DFT results

Q: What does r2SCAN give for UPdGe (Pnma, #62)?
A: The resistivity × MFP, worst axis is 75.7 ×10⁻¹⁶ Ω m².

Q: What does r²SCAN+U shifted to the HSE06 gap give for LiV$_2$O$_2$F$_3$ (Cc, #9)?
A: The zero-frequency electronic refractive index is 1.94, the optical dielectric constant is 3.75, the refractive index at 589 nm is 2.10, the long-wavelength birefringence is 0.540, the Δn(589 nm) is 0.784 and the absorption threshold for vertical transitions at α = 1 μm⁻¹ is 2.69 eV.

Task: estimate the r2SCAN result for Sr$_2$Ca$_2$Ni$_3$C$_5$ (C2/m, #12).
Answer: Sr-site V$_{zz}$ -10.8 ×10²¹ V/m², quadrupole asymmetry parameter for strontium 0.36, abs(C$_Q$) for Sr 79.5 MHz, maximum strontium nuclear quadrupole resonance (NQR) frequency 13.1 MHz, Ca-site V$_{zz}$ 2.90 ×10²¹ V/m² and quadrupole asymmetry parameter for calcium 0.36

Task: estimate the r²SCAN+rVV10 shifted to the HSE06 gap result for K$_3$USb$_3$Se$_8$ (R$\bar{3}$m, #166).
Answer: calculated absorption edge offset above E$_g$ 0.73 eV, absorption threshold for vertical transitions at α = 10 μm⁻¹ 2.84 eV, α at 589 nm (direct transitions only) 0.28 per μm and η$_{max}$ of an ideal 0.5 μm thick solar cell (direct transitions only) 13.0 %

Q: What does r2SCAN give for Ni$_3$RhAs$_8$ (P2/m, #10)?
A: The Ni 3d contribution to N(E$_F$) in states per eV per Ni atom is 0.24, the Rh 4d contribution to N(E$_F$) in states per eV per Rh atom is 0.23, the As 4s contribution to N(E$_F$) in states per eV per As atom is 0.029 and the As 4p contribution to N(E$_F$) in states per eV per As atom is 0.21.

Q: What does HSE06 give for CaPb(BO3)2 (R-3)?
A: The calculated E$_g$ (direct) is 4.18 eV, the calculated band-gap energy (incl. SOC) is 3.65 eV and the calculated lowest direct bandgap including spin-orbit interaction is 4.20 eV.

Q: What does r2SCAN give for YCo$_2$SnC (Cmcm, #63)?
A: The D(E$_F$) is 0.45 per eV per atom.

Q: What does r²SCAN+rVV10 give for La2NTe (P4/nmm)?
A: The single-crystal elastic constant C11 is 104 GPa, the single-crystal elastic constant C12 is 75.2 GPa, the single-crystal elastic constant C13 is 22.4 GPa, the single-crystal elastic constant C33 is 130 GPa, the single-crystal elastic constant C44 is 18.6 GPa and the single-crystal elastic constant C66 is 61.2 GPa.

Q: What does r2SCAN give for La$_2$Ni$_3$IrGe$_4$ (P$\bar{4}$m2, #115)?
A: The La 5d contribution to N(E$_F$) in states per eV per La atom is 0.63, the La 4f contribution to N(E$_F$) in states per eV per La atom is 0.078, the Ni 3d contribution to N(E$_F$) in states per eV per Ni atom is 0.43, the Ir 5d contribution to N(E$_F$) in states per eV per Ir atom is 0.53, the Ge 4s contribution to N(E$_F$) in states per eV per Ge atom is 0.036 and the Ge 4p contribution to N(E$_F$) in states per eV per Ge atom is 0.31.

Q: What does r²SCAN+rVV10 give for C$_{10}$H$_{10}$O$_4$ (P$\bar{1}$, #2)?
A: The valence-band separation E$_{v1}$ − E$_{v2}$ is 0.13 eV.

Q: What does r²SCAN+rVV10 give for Pb4O2(SO4)(OH)2 (P-1)?
A: The average QTAIM charge of Pb is 1.37 e, the average QTAIM charge of H is 0.57 e, the average QTAIM charge of S is 4.03 e and the average QTAIM charge of O is -1.33 e.

Task: estimate the r2SCAN result for Sr$_2$Au$_4$In$_2$Ga (I4/mmm, #139).
Answer: ratio of absorption cross-section to particle volume for a small sphere suspended in water at wavelengths of 400 to 700 nm 23 μm²/μm³ and ratio of absorption cross-section to particle volume for a small sphere suspended in water at wavelengths of 700 to 1350 nm 3.5 μm²/μm³

Task: estimate the r2SCAN result for AgAu$_3$Sn$_2$ (Cmcm, #63).
Answer: average atomic basin volume of silver from Bader analysis 20.3 Å3, average atomic basin volume of gold from Bader analysis 23.2 Å3 and average atomic basin volume of tin from Bader analysis 21.1 Å3

Task: estimate the r²SCAN shifted to the HSE06 gap + spin-orbit coupling result for defect chalcopyrite HgGa$_2$Te$_4$.
Answer: calculated absorption edge offset above E$_g$ 0.14 eV, absorption threshold for vertical transitions at α = 10 μm⁻¹ 2.22 eV, α at 589 nm (direct transitions only) 6.3 per μm and η$_{max}$ of an ideal 0.5 μm thick solar cell (direct transitions only) 28.5 %

Task: estimate the r²SCAN shifted to the HSE06 gap result for Sr$_2$GeO$_4$ (Pna2$_1$, #33).
Answer: a-axis refractive index at 589 nm 1.80, index of refraction for b-polarized light (589 nm) 1.78 and refractive index for 589 nm light polarised parallel to the c-axis 1.79

Q: What does r2SCAN give for Ta$_7$Fe$_6$B$_8$ (P6/m, #175)?
A: The plasma frequency is 1.51 eV, the square root of the mean-square Fermi velocity is 2.06 ×10⁵ m/s, the ρ$_{0λ}$ product is 49.6 ×10⁻¹⁶ Ω m², the minimum plasma frequency is 1.22 eV, the maximum plasma energy ħω_p is 1.97 eV and the resistivity–mean free path product along the best axis is 33.4 ×10⁻¹⁶ Ω m².

Task: estimate the r2SCAN result for La$_5$Ag$_2$Sn (I4/mcm, #140).
Answer: resistivity × MFP, worst axis 32.6 ×10⁻¹⁶ Ω m² and current spin polarisation P 10 %

Q: What does r²SCAN+rVV10 give for C$_{16}$H$_{24}$B$_2$P$_2$ (P$\bar{1}$, #2)?
A: The m$_e$* is 2.50 m0.

Task: estimate the r2SCAN result for CaCu$_2$Ga$_3$ (P6/mmm, #191).
Answer: closest Cu–Ga contact distance 2.54 Å and closest Ca–Cu contact distance 3.07 Å

Q: What does r²SCAN+rVV10 give for BaCa$_2$SbP (P4mm, #99)?
A: The calculated energy band gap is 1.87 eV.

Q: What does HSE06 give for LiAcSbH (P3m1, #156)?
A: The calculated E$_g$ (direct) is 1.97 eV, the calculated band-gap energy (incl. SOC) is 1.89 eV and the calculated lowest direct bandgap including spin-orbit interaction is 1.89 eV.

Q: What does HSE06 give for SrAl$_3$CmO$_7$ (Cmm2, #35)?
A: The calculated energy band gap is 5.44 eV.

Q: What does r2SCAN give for Sc$_5$Co$_2$IrIn$_2$ (P4/mbm, #127)?
A: The average atomic basin volume of scandium from Bader analysis is 11.6 Å3, the average atomic basin volume of cobalt from Bader analysis is 21.2 Å3, the average atomic basin volume of iridium from Bader analysis is 30.0 Å3 and the average atomic basin volume of indium from Bader analysis is 28.9 Å3.

Q: What does r2SCAN give for ScHf$_2$TiP$_4$ (P2/m, #10)?
A: The elastic shear modulus is 85.1 GPa, the Young's modulus is 207 GPa, the ν is 0.22, the mass per unit volume is 6.80 g/cc, the B is 123 GPa and the Ranganathan–Ostoja-Starzewski anisotropy index is 0.79.

Task: estimate the r2SCAN result for Sc4PdCuGa2 (R-3m).
Answer: Im ε$_{inter}$ at ħω = 3 eV 10 and Im ε$_{inter}$ at ħω = 5 eV 12

Task: estimate the r2SCAN result for Rb$_2$CN$_2$ (C2/m, #12).
Answer: E above hull 0.0 meV per atom, cohesive energy E$_c$ 4.30 eV per atom and mass per unit volume 3.39 g/cc

Task: estimate the r2SCAN result for the 197Au Mössbauer spectrum of CaYAuZn (F$\bar{4}$3m, #216).
Answer: nuclear quadrupole splitting of Au 0.00 mm/s

Q: What does r²SCAN+rVV10 give for AgSbBr$_6$ (P4$_2$/m, #84)?
A: The 4d orbital population per Ag atom (occupied states) is 9.9, the DOS-weighted average of E − E$_{VBM}$ over occupied Ag 4d states is -2.03 eV, the 5s orbital population per Sb atom (occupied states) is 1.4, the DOS-weighted average of E − E$_{VBM}$ over occupied Sb 5s states is -10.30 eV, the 5p orbital population per Sb atom (occupied states) is 2.4 and the 4p orbital population per Br atom (occupied states) is 5.3.

Task: estimate the r2SCAN result for KPH$_2$S$_4$ (I222, #23).
Answer: volume per atom 20.1 Å³/atom

Q: What does r2SCAN give for UNi$_4$Al (F$\bar{4}$3m, #216)?
A: The real relative permittivity (n² − k²) at 633 nm is 3.2 and the imaginary relative permittivity (2nk) at 633 nm is 23.

Task: estimate the r2SCAN result for FeNi$_{14}$Ru (Amm2, #38).
Answer: D(E$_F$) 1.02 per eV per atom

Task: estimate the r²SCAN+rVV10 result for Fr2LaInBr6 (Fm-3m).
Answer: E above hull 63 meV per atom, mass per unit volume 4.53 g/cc and SOC-corrected formation energy -1.823 eV per atom